| Compound | Case | Method | Remark | Result |
|---|---|---|---|---|
| Ru(0001)-p(2×2)-O (θ = 1/4, hcp sites) | C atom (bonded to 3 H and C; one of 2 alike) of intact adsorbed AlMe2(OiPr), coverage 0.99 per nm² | r2SCAN ΔSCF on r2SCAN+rVV10 geometries | its lab check passed, but had no case like this | core-level C 1s binding energy (from the Fermi level, calibrated to one measured line) 284.12 eV |
| bare buckled-dimer Si(100)-p(2×2) surface | band of the antisymmetric C-H stretch of CH3 bonded to N (the higher in wavenumber of 2 such; 2 modes per cell) at the reacting site after the step SiMe3(NMe2) → SiMe3* + NMe2*, 1.2 nm² cell | DFT-PBEsol | the product may have lower forms | harmonic wavenumber (intensity-weighted mean) 2991 cm-1 |